Calculated properties

amorphous Ga-Zn oxide (Ga:Zn = 1:1), Zn atom (neighbours O at 1.92, 2.00 and 2.06 Å; H at 1.59 Å; nearest metal Ga at 2.83 Å; 1.59 Å from the defect) at an O vacancy holding two H (charge 0; as two H on metals; the missing O was bonded to 2 Ga and 1 Zn; nearest metals Ga at 1.8 Å, Ga at 1.9 Å, Zn at 2.4 Å, Zn at 2.6 Å and Ga at 3.4 Å) by LAK on r2SCAN geometries (remark: such values missed their lab check; a learned potential made the glass; includes a lasting rearrangement of the glass) → quadrupole coupling C_Q of ⁶⁷Zn 22.4 MHz, field-gradient asymmetry η 0.16
amorphous In-Zn oxide (In:Zn = 2:1), Zn atom (neighbours O at 1.94, 1.95 and 2.01 Å; H at 1.66 Å; nearest metal In at 2.94 Å; 1.66 Å from the defect) at an O vacancy with one H 4.4 Å away (charge -1; as H on metal; the missing O was bonded to 2 In and 2 Zn; the metals nearest to the vacant site are In at 1.8 Å, In at 2.0 Å, Zn at 2.2 Å, Zn at 3.2 Å and In at 3.5 Å) by HSE06 on r2SCAN geometries (remark: such values missed their lab check; a learned potential made the glass; the structure isn't a minimum in HSE06; it may ionize in a larger cell; metals trap two of the electrons, and in HSE06 such forms are almost never as stable as charge +1) → quadrupole coupling C_Q of ⁶⁷Zn 16.8 MHz, field-gradient asymmetry η 0.35
amorphous indium gallium zinc oxide with an atomic ratio of In:Ga:Zn = 1:3:6, Zn atom (bonded to 4 O; 2.51 Å from the defect) at an O vacancy (charge +2; the missing O was bonded to 1 Ga and 3 Zn; nearest metals Zn at 2.2 Å, Ga at 2.3 Å, Zn at 2.5 Å, Zn at 2.6 Å and Ga at 3.1 Å) by HSE06 on r2SCAN geometries (remark: such values missed their lab check; a learned potential made the glass; includes a lasting rearrangement of the glass; the sign means little, as η is near 1) → quadrupole coupling C_Q of ⁶⁷Zn -24.9 MHz
a-InZnO (In:Zn = 1:2), Zn atom (bonded to 4 O at 1.95 to 2.02 Å), quenched structure 6, no defects by LAK on r2SCAN geometries (remark: such values missed their lab check; a learned potential made the glass) → quadrupole coupling C_Q of ⁶⁷Zn -16.0 MHz
a-GaZnO (Ga:Zn = 2:1), Zn atom (bonded to 4 O; 3.57 Å from the defect) at interstitial H (charge +1; as a hydroxyl; nearest metals Ga at 2.4 Å, Zn at 2.4 Å, Ga at 2.6 Å, Ga at 3.1 Å and Ga at 3.3 Å) by HSE06 on r2SCAN geometries (remark: such values missed their lab check; a learned potential made the glass) → quadrupole coupling C_Q of ⁶⁷Zn -29.4 MHz
amorphous indium gallium zinc oxide with an atomic ratio of In:Ga:Zn = 4:1:1, Zn atom (bonded to 4 O; 3.98 Å from the defect) at an O vacancy (charge +2; the missing O was bonded to 2 In and 1 Ga; nearest metals Ga at 2.2 Å, In at 2.3 Å, In at 2.4 Å, Zn at 3.0 Å and In at 3.0 Å) by HSE06 on r2SCAN geometries (remark: such values missed their lab check; a learned potential made the glass; includes a lasting rearrangement of the glass) → quadrupole coupling C_Q of ⁶⁷Zn 15.7 MHz
a-InZnO (In:Zn = 5:1), Zn atom (bonded to 4 O; 3.44 Å from the defect) at an O vacancy with one H 2.1 Å away (charge -1; as H on metal; the missing O was bonded to 3 In; the metals nearest to the vacant site are In at 1.7 Å, In at 1.8 Å, In at 2.2 Å, In at 3.6 Å and In at 3.9 Å) by LAK on r2SCAN geometries (remark: such values missed their lab check; a learned potential made the glass; the structure isn't a minimum in HSE06; metals trap two of the electrons, and in HSE06 such forms are almost never as stable as charge +1; the sign means little, as η is near 1) → quadrupole coupling C_Q of ⁶⁷Zn 33.8 MHz
a-InZnO (In:Zn = 1:3), Zn atom (bonded to 4 O; 3.39 Å from the defect) at interstitial H (charge +1; as a hydroxyl; nearest metals Zn at 2.3 Å, Zn at 2.5 Å, Zn at 2.5 Å, Zn at 2.5 Å and In at 2.6 Å) by LAK on r2SCAN geometries (remark: such values missed their lab check; a learned potential made the glass) → quadrupole coupling C_Q of ⁶⁷Zn 15.3 MHz
a-GaZnO (Ga:Zn = 1:5), Zn atom (neighbours O at 1.86, 1.94, 2.19 and 2.26 Å; nearest metal Zn at 2.84 Å; 2.59 Å from the defect) at interstitial H (charge +1; as a hydroxyl; nearest metals Zn at 2.5 Å, Ga at 2.5 Å, Zn at 2.5 Å, Zn at 2.6 Å and Zn at 2.7 Å) by LAK on r2SCAN geometries (remark: such values missed their lab check; a learned potential made the glass) → quadrupole coupling C_Q of ⁶⁷Zn -39.1 MHz, field-gradient asymmetry η 0.86
amorphous-phase InGaZnO4, Zn atom (bonded to 4 O; 3.79 Å from the defect) at an O vacancy with one H 4.0 Å away (charge -1; as H on metal; the missing O was bonded to 1 In, 1 Ga and 1 Zn; the metals nearest to the vacant site are Ga at 1.4 Å, In at 1.7 Å, Zn at 2.2 Å, Zn at 3.3 Å and In at 3.5 Å) by LAK on r2SCAN geometries (remark: such values missed their lab check; a learned potential made the glass; metals trap two of the electrons, and in HSE06 such forms are almost never as stable as charge +1) → quadrupole coupling C_Q of ⁶⁷Zn 17.8 MHz
amorphous In-Zn oxide (In:Zn = 1:1), Zn atom (with a share of the trapped electrons; neighbours O at 1.92 and 2.06 Å; nearest metal Zn at 2.54 Å; 2.66 Å from the defect) at an O vacancy holding one H (charge -1; as H on metal; the missing O was bonded to 1 In and 3 Zn; nearest metals Zn at 2.2 Å, Zn at 2.2 Å, Zn at 2.2 Å, In at 2.3 Å and Zn at 2.7 Å) by LAK on r2SCAN geometries (remark: such values missed their lab check; a learned potential made the glass; it may ionize in a larger cell; metals trap two of the electrons, and in HSE06 such forms are almost never as stable as charge +1) → quadrupole coupling C_Q of ⁶⁷Zn 43.0 MHz, field-gradient asymmetry η 0.47
amorphous In-Zn oxide (In:Zn = 1:5), Zn atom (bonded to 5 O; 3.94 Å from the defect) at an O vacancy holding two H (charge +2; as one H on metal and a hydroxyl; the missing O was bonded to 4 Zn; nearest metals Zn at 1.9 Å, Zn at 2.0 Å, Zn at 2.2 Å, Zn at 2.4 Å and Zn at 2.7 Å) by LAK on r2SCAN geometries (remark: such values missed their lab check; a learned potential made the glass) → quadrupole coupling C_Q of ⁶⁷Zn 10.6 MHz
amorphous indium gallium zinc oxide with an atomic ratio of In:Ga:Zn = 2:3:1, Zn atom (bonded to 4 O; 3.01 Å from the defect) at an O vacancy with one H 2.9 Å away (charge -1; as H on metal; the missing O was bonded to 1 In and 2 Ga; the metals nearest to the vacant site are Ga at 1.4 Å, Ga at 1.6 Å, In at 2.2 Å, Ga at 2.8 Å and Ga at 3.5 Å) by LAK on r2SCAN geometries (remark: such values missed their lab check; a learned potential made the glass; metals trap two of the electrons, and in HSE06 such forms are almost never as stable as charge +1) → quadrupole coupling C_Q of ⁶⁷Zn -26.8 MHz
a-GaZnO (Ga:Zn = 5:1), Zn atom (bonded to 5 O; 3.88 Å from the defect) at an O vacancy holding one H (charge -1; as H on metal; the missing O was bonded to 3 Ga; nearest metals Ga at 1.6 Å, Ga at 2.1 Å, Ga at 2.2 Å, Zn at 3.2 Å and Ga at 3.6 Å) by HSE06 on r2SCAN geometries (remark: such values missed their lab check; a learned potential made the glass; metals trap two of the electrons) → quadrupole coupling C_Q of ⁶⁷Zn -19.0 MHz
a-GaZnO (Ga:Zn = 1:2), Zn atom (bonded to 4 O; 2.57 Å from the defect) at interstitial H (charge -1; as a hydroxyl; nearest metals Zn at 2.3 Å, Zn at 2.4 Å, Zn at 2.6 Å, Zn at 2.7 Å and Ga at 3.0 Å) by LAK on r2SCAN geometries (remark: such values missed their lab check; a learned potential made the glass; metals trap two of the electrons, and in HSE06 such forms are almost never as stable as charge +1; includes a lasting rearrangement of the glass; the sign means little, as η is near 1) → quadrupole coupling C_Q of ⁶⁷Zn 30.4 MHz
amorphous indium gallium zinc oxide with an atomic ratio of In:Ga:Zn = 1:2:1, Zn atom (bonded to 4 O; 3.14 Å from the defect) at interstitial H (charge -1; as H on metal; nearest metals In at 1.7 Å, Ga at 1.8 Å, Ga at 2.5 Å, Zn at 3.1 Å and Ga at 3.4 Å) by LAK on r2SCAN geometries (remark: such values missed their lab check; a learned potential made the glass; usually not the lowest form at this charge; includes a lasting rearrangement of the glass; the sign means little, as η is near 1) → quadrupole coupling C_Q of ⁶⁷Zn 13.7 MHz
amorphous In-Ga-Zn oxide (In:Ga:Zn = 3:1:1), Zn atom (bonded to 4 O at 1.96 to 1.98 Å), defect-free, quenched sample 5 by r2SCAN with semicore states (remark: such values missed their lab check; a learned potential made the glass) → quadrupole coupling C_Q of ⁶⁷Zn 17.8 MHz
amorphous indium gallium zinc oxide with an atomic ratio of In:Ga:Zn = 2:1:3, Zn atom (bonded to 4 O; 3.88 Å from the defect) at interstitial H (charge -1; as a hydroxyl; nearest metals Zn at 2.4 Å, Zn at 2.5 Å, Ga at 2.5 Å, In at 2.8 Å and Ga at 3.0 Å) by LAK on r2SCAN geometries (remark: such values missed their lab check; a learned potential made the glass; metals trap two of the electrons, and in HSE06 such forms are almost never as stable as charge +1; includes a lasting rearrangement of the glass) → quadrupole coupling C_Q of ⁶⁷Zn 12.4 MHz
amorphous indium gallium zinc oxide with an atomic ratio of In:Ga:Zn = 1:4:1, Zn atom (with a share of the trapped electrons; neighbours O at 1.89, 1.95 and 2.09 Å; nearest metal In at 2.61 Å; 3.49 Å from the defect) at interstitial H (charge -1; as a hydroxyl; nearest metals Ga at 2.3 Å, Ga at 2.5 Å, Ga at 2.5 Å, Ga at 2.9 Å and In at 3.3 Å) by HSE06 on r2SCAN geometries (remark: such values missed their lab check; a learned potential made the glass; metals trap two of the electrons, and in HSE06 such forms are almost never as stable as charge +1; includes a lasting rearrangement of the glass) → quadrupole coupling C_Q of ⁶⁷Zn 24.8 MHz, field-gradient asymmetry η 0.36
amorphous indium gallium zinc oxide with an atomic ratio of In:Ga:Zn = 5:1:3, Zn atom (bonded to 4 O; 3.15 Å from the defect) at an O vacancy holding one H (charge -1; as H on metal; the missing O was bonded to 1 In, 1 Ga and 1 Zn; nearest metals Zn at 1.5 Å, In at 2.1 Å, Ga at 2.5 Å, Zn at 3.3 Å and Zn at 3.4 Å) by DFT (r2SCAN) (remark: such values missed their lab check; a learned potential made the glass; it may ionize in a larger cell; metals trap two of the electrons, and in HSE06 such forms are almost never as stable as charge +1) → quadrupole coupling C_Q of ⁶⁷Zn 20.5 MHz, field-gradient asymmetry η 0.82
amorphous indium gallium zinc oxide with an atomic ratio of In:Ga:Zn = 2:1:1, Zn atom (bonded to 4 O; 3.34 Å from the defect) at an O vacancy (charge 0; the missing O was bonded to 1 In and 2 Ga; nearest metals Ga at 1.1 Å, Ga at 1.7 Å, In at 2.6 Å, In at 3.0 Å and Zn at 3.3 Å) by DFT (r2SCAN) (remark: such values missed their lab check; a learned potential made the glass) → quadrupole coupling C_Q of ⁶⁷Zn -17.9 MHz, field-gradient asymmetry η 0.85
amorphous indium gallium zinc oxide with an atomic ratio of In:Ga:Zn = 5:1:6, Zn atom (bonded to 4 O; 3.81 Å from the defect) at interstitial H (charge -1; as a hydroxyl; nearest metals In at 2.7 Å, Zn at 2.7 Å, Ga at 2.8 Å, Zn at 2.8 Å and Zn at 3.3 Å) by HSE06 on r2SCAN geometries (remark: such values missed their lab check; a learned potential made the glass; it may ionize in a larger cell; metals trap two of the electrons, and in HSE06 such forms are almost never as stable as charge +1) → quadrupole coupling C_Q of ⁶⁷Zn 16.3 MHz
amorphous In-Ga-Zn oxide (In:Ga:Zn = 2:1:2), Zn atom (bonded to 4 O; to 5 O without the defect; 3.37 Å from the defect) at an O vacancy (charge +2; the missing O was bonded to 2 In, 1 Ga and 1 Zn; nearest metals Ga at 1.6 Å, Zn at 2.1 Å, In at 2.6 Å, In at 2.8 Å and Zn at 3.4 Å) by LAK on r2SCAN geometries (remark: such values missed their lab check; a learned potential made the glass) → quadrupole coupling C_Q of ⁶⁷Zn 29.5 MHz
amorphous indium gallium zinc oxide with an atomic ratio of In:Ga:Zn = 1:1:4, Zn atom (bonded to 4 O; 3.79 Å from the defect) at interstitial H (charge +1; as a hydroxyl; nearest metals Zn at 2.3 Å, Ga at 2.4 Å, Zn at 2.5 Å, Ga at 2.6 Å and Zn at 3.1 Å) by DFT (r2SCAN) (remark: such values missed their lab check; a learned potential made the glass; includes a lasting rearrangement of the glass) → quadrupole coupling C_Q of ⁶⁷Zn -19.9 MHz, field-gradient asymmetry η 0.78